Computed values

formula & symmetry & system & theory & remark & result \\
\hline
rutile SnO$_{2}$ & No. 136 & Na on the Sn site (NaSn), under the most favourable growth conditions for the dopant, Δμ_Na = -2.42 eV and Δμ_Sn = -3.41 eV relative to the elemental phases & r²SCAN with HSE06 band edges + a polaron self-interaction correction & not checked against measurements & E$_{form}$ at the VBM (q = -2) 9.54 eV \\
AlAs & F-43m & S on As's site at the antiphase boundary on (110), after sliding sideways from the ideal structure, charge +1 & r2SCAN & not checked against measurements; the reference site may not be converged & E$_{seg}$ at the site nearest the fault plane, negative for binding 0.558 eV; minimum segregation energy among sites near the fault, negative if attractive -0.114 eV \\
clean m-ZrO$_{2}$($\bar{1}$11) & - & N atom (bonded to 2 H and C, and to Zr of the surface; donating an H bond to O) of intact adsorbed aniline, areal coverage of 0.75 per square nanometer & PBEsol ΔSCF on r²SCAN+rVV10 geometries & not checked against measurements & N 1s BE shift (ref. N bonded to 2 H and C in PhNH2 gas) -0.04 eV \\
otherwise H-passivated Si(001)-2×1 surface & - & reaction GeH3* + H* → GeH2* + H2(g) (elimination from an adsorbed fragment; the group's H leaves with the other site's H) at neighbouring atoms of two dimers in one row (Ge-GeH3 and Ge-H), 2.36 nm² surface cell & r²SCAN+rVV10 & not checked against measurements & reaction energy to the separated products 0.90 eV; reaction energy ΔE before by-product desorption, products adsorbed 0.89 eV; E$_{des}$ of the gaseous product 0.01 eV \\
HfZrO$_{4}$ & No. 7 & C on the O site complexed with interstitial H (C$_{O}$–H$_{i}$), polar orthorhombic phase, Hf and Zr in alternate (001) planes, charge -3, on the O site with 2 Hf at 2.13 to 2.25 Å and 2 Zr at 2.13 to 2.26 Å, atom: C with 2 Zr at 2.09 to 2.12 Å, 2 Hf at 2.10 to 2.15 Å and 3 O at 2.67 to 2.71 Å, part of the defect & HSE06 ΔSCF on r²SCAN geometries & such values missed their lab check & C 1s core-level binding energy shift relative to substitutional C on the O site in charge state -2 -0.01 eV \\
non-crystalline In-Ga oxide of metal composition In:Ga = 3:1 & - & 10 O atoms (those within 4 Å of the defect) at interstitial H (charge -1; as H on metal; nearest metals Ga at 1.5 Å, In at 2.3 Å, In at 2.5 Å, In at 3.3 Å and Ga at 3.4 Å) & r2SCAN & not checked against measurements; a learned potential made the glass; usually not the lowest form at this charge; includes a lasting rearrangement of the glass; without the cell's charged background, about 0.2 eV higher per unit of positive charge & initial-state ⟨E$_{B}$(defect) − E$_{B}$(no defect)⟩ for the O 1s level of the same atoms -0.09 eV \\
O replacing one Se atom in isolated 1L puckered SnSe & - & - & r²SCAN+rVV10 & one charge is never the lowest in HSE06 (negative U); such values missed their lab check & acceptor level (0/1-) above E$_{v}$ 1.49 eV; acceptor level (0/1-) below E$_{c}$ -0.11 eV; absolute (0/-1) transition level (vacuum level = 0) -3.16 eV; double acceptor level (1-/2-) above E$_{v}$ 1.47 eV; double acceptor level (1-/2-) below E$_{c}$ -0.08 eV; absolute (-1/-2) transition level (vacuum level = 0) -3.18 eV \\
amorphous Hf2Si2O5N2 & - & reaction Si-N + H2O → Si-OH + H-N of one molecule with one Si-N bond, at one 1.78 Å bond picked for a low transition state and for a low product, with the attacked Si bonded to 3 O and 1 N, and the leaving N to 3 Si at angles of 116° and 120° to the bond & PBE0-D3(BJ) on r²SCAN+rVV10 geometries & not checked against measurements; a learned potential made the glass; the search is unsure in glasses with a metal & energy of the pre-reaction complex relative to the gas-phase molecule and the bare glass -0.40 eV \\
β-Ga2O3 & C2/m & C on O's site, on the O site with 3 Ga neighbours at a mean 1.87 Å, net spin 0 μB at charge +2 and 1 μB at charge +1, in a metastable form at charge +2 & HISS + one-dimensional multiphonon theory with HSE06 coupling & one charge is never the lowest (negative U); a lower electronic state was found; the host also self-traps holes; the repulsion is overstated; such values missed their lab check badly, and real capture can be far faster & direct MPE hole capture cross section at 300 K (initial charge +1) 1.3e-20 cm² \\
β-Si$_{3}$N$_{4}$(0001) with surface densities of 6.0 nm⁻² for NH$_{2}$ and 6.0 nm⁻² for NH & - & band of the N-H stretch of weakly hydrogen-bonded NH bonded to two Si (2 modes per cell) at the reacting site before the step N-H* + Si(nPr)Cl3 → N-Si(nPr)Cl2* + HCl, cell area 1.5 nm² & PBEsol & not checked against measurements; rough, from few k-points & IR intensity per cell summed over both in-plane directions 860 km/mol \\
two-atom system of uncharged P and Mn in free space & - & lowest-energy spin-unrestricted solution found & scalar-relativistic Hartree-Fock & unlike r2SCAN's & net number of unpaired electrons at 1.5 Å 6 \\
V_O–NH complex near the a-SiO$_{2}$/a-InGaZnO$_{4}$ interface (model 2) & - & 1.7 Å into the a-SiO$_{2}$ from interface 1 & HISS & one site in one model; a metastable level in HSE06; the same calculation in HSE06 missed its lab check & thermodynamic transition level ε(+2/+1) relative to the valence band maximum of amorphous InGaZnO$_{4}$ 1.29 eV; thermodynamic transition level ε(+1/0) relative to the valence band maximum of amorphous InGaZnO$_{4}$ 0.92 eV \\
gas-phase dissociation Si(O)MeCl → SiOCl + CH3 & - & - & B2GP-PLYP-D3(BJ)//ωB97X-D3(BJ) & not checked against measurements & bond dissociation energy D_0 3.59 eV \\
anatase polymorph of TiO$_{2}$ with 1 Ga and 1 P incorporated substitutionally at Ti sites for every 8 formula units & - & lowest-energy configuration found, zero stress, space group P1, axes of the ideal anatase cell with a ≤ b & PBEsol & the same calculation in PBEsol on the r2SCAN+rVV10 structure missed its lab check & ion-clamped dielectric constant in the a direction 5.91; optical dielectric constant along the b axis 5.48; high-frequency dielectric constant along c 4.74 \\
aqueous oxidation of the Si-C bond of SiF3-CH3 (a cluster model of a low-k organosilicate) by HO2⁻ & - & 3 additional explicit water molecules, 1 M etchant, stepwise oxidation & ωB97M-V/SMD//B3LYP-D4 & this method missed its lab check; B3LYP-D4 and ωB97M-V disagree, so the saddle may be misplaced; probably too high, as this functional overestimates saddles with a long O-O bond & activation free energy at 25 °C (largest rise from the reactants or any earlier minimum, on or off the pathway) 134.8 kJ/mol; lg(k/s⁻¹) per bond from Eyring theory at 25 °C and c(etchant) = 1 mol/L -10.8; base-10 logarithm of the second-order rate constant per bond in L/(mol·s) from the Eyring equation at 25 °C and infinite dilution -3.6 \\
amorphous SiO$_{2}$ with 4.1 OH per 100 Å² of surface & - & reaction O-H* + HfCpCl3 → O-HfCl3* + CpH (HfCpCl3 = trichloro(cyclopentadienyl)hafnium) at a full inhibitor layer of bis(dimethylamino)dimethylsilane (bound by SiMe2(NMe2)2 + H* → SiC4H12N* + C2H7N; 2.1 per nm²), in-plane cell area 1.45 nm², pressure of the gas 10 Pa & transition-state theory on optB88-vdW//r²SCAN+rVV10 & not checked against measurements; an unconfirmed saddle; one patch of a glass that a learned potential made; the slab has a lower form; with estimated vibrations & log10 of the surface reaction rate constant relative to the adsorbed state, k in s⁻¹, T = 250 °C -8.1 \\
Ir(111), with a quarter layer of O in fcc hollows (2×2) & - & etch step *Ir + *OH + HCl(g) → *Ir-Cl + H2O(g) (HCl turning OH into H2O; once the site has reacted with 1 HCl), 1.02 nm² surface cell & RPBE//r²SCAN+rVV10 & not checked against measurements; a better way to the gas may need less & desorption energy (E$_{des}$) of the gas-phase product 0.31 eV \\
a shorted capacitor of tetragonal (P4mm) BaTiO3 (001) between RuO2-ended SrRuO3(001) electrodes & - & 17 cation planes thick, ending in BaO, cubic perovskite SrRuO3 strained to fit the film, abrupt single-domain model, with La in place of all the outermost cations at its top interface, polarized away from the top interface, planes counted from the interface that the polarization points away from & r²SCAN+rVV10 & not checked against measurements & Fermi-level density of states of cation layer 1 0.075 per eV per cation; Fermi-level density of states of cation layer 2 0.056 per eV per cation; Fermi-level density of states of cation layer 3 0.00094 per eV per cation; Fermi-level density of states of cation layer 4 0.0030 per eV per cation; Fermi-level density of states of cation layer 5 4.1e-05 per eV per cation; Fermi-level density of states of cation layer 6 0.00020 per eV per cation \\
non-crystalline Ga-Zn oxide of metal composition Ga:Zn = 1:2 & - & Zn atom (neighbours O at 1.89, 1.95, 1.97 and 2.08 Å; nearest metal Ga at 3.04 Å; 4.85 Å from the defect) at an O vacancy (charge +1; the missing O was bonded to 2 Ga and 2 Zn; nearest metals Ga at 1.7 Å, Zn at 2.4 Å, Zn at 2.7 Å, Ga at 2.9 Å and Zn at 3.3 Å) & r2SCAN & not checked against measurements; a learned potential made the glass; it may ionize in a larger cell; the isotropic part lacks core polarization; this form is never the stable one in HSE06 & ⁶⁷Zn isotropic hyperfine parameter A$_{iso}$ 12.3 MHz; smallest-magnitude principal value of the ⁶⁷Zn hyperfine tensor 11.5 MHz; principal ⁶⁷Zn hyperfine coupling constant of intermediate magnitude 12.1 MHz; largest-magnitude principal component of the zinc-67 hyperfine interaction 13.3 MHz \\
monoclinic HfO$_{2}$ & No. 14 & C on the O site complexed with Ta on the Hf site (CO–TaHf), charge -2, at a 4-fold site of O, C1 symmetry, atom: the defect's C, with 1 Ta, 3 Hf and 2 O as neighbours & r2SCAN & - & largest principal self-force constant with all other atoms frozen 27.7 eV/Å²; on-site IFC (intermediate axis, other atoms fixed) 18.5 eV/Å²; self-force constant along the softest principal axis with the rest of the lattice frozen 14.6 eV/Å² \\
Al$_{3}$Nb & No. 139 & complex of one Al atom on an Nb site and one Nb vacancy, D0_22 structure & RPBE + transition-state theory with r²SCAN vibrations & the same calculation in r2SCAN missed its lab check on diffusion in compounds & log10 D$_{d}$ ∥ c (defect diffusivity in cm²/s, T = 300 °C) -45.8 \\
clean Ge(001)-2×1 & - & reaction As2(g) → As2* (adsorption of a growth species), 2.56 nm² cell & rev-vdW-DF2//r²SCAN+rVV10 & not checked against measurements & adsorption energy E$_{ad}$ (more negative means stronger binding) -2.42 eV \\
InP & - & interstitial Li (Li$_{i}$), q = +1, n$_{def}$ = 1 × 10²⁰ cm⁻³, no scattering by free carriers & HSE06 (partly with r²SCAN force constants) + T-matrix and Boltzmann transport & the same calculation in r2SCAN missed its lab check on dopants that give free carriers; the defect's scattering is probably a little low & mean phonon scattering rate at 0.5 THz due solely to defect-induced IFC changes 0.0083 ns⁻¹; mean phonon scattering rate at 1 THz due solely to defect-induced IFC changes 0.24 ns⁻¹; mean phonon scattering rate at 1.5 THz due solely to defect-induced IFC changes 2.8 ns⁻¹; mean phonon scattering rate at 2 THz due solely to defect-induced IFC changes 23 ns⁻¹; mean phonon scattering rate at 3 THz due solely to defect-induced IFC changes 37 ns⁻¹ \\
4H-SiC & P63mc & interstitial N next to interstitial O, 4H polytype, charge +1, Cs symmetry, local vibrational mode: the 2nd highest of 5 found about its light atoms & HSE06 at r²SCAN's lattice & - & vibrational frequency in the harmonic approximation 1154 cm^-1 \\